Calculated properties

With PBEsol, we obtain for the Fe-Pd compound Fe3Pd in P2/m, No. 10 a mean bond length between the Pd site and its 8 nearest neighbours of 2.562 Å.